Q: What does SCAN+rVV10 give for Hg_In (9-fold site) in Y3PtIn5 (P31m, #157) (substituted fraction x = 1/15)?
A: The density of states within about 0.4 eV of the Fermi level is 0.290 states/eV per atom.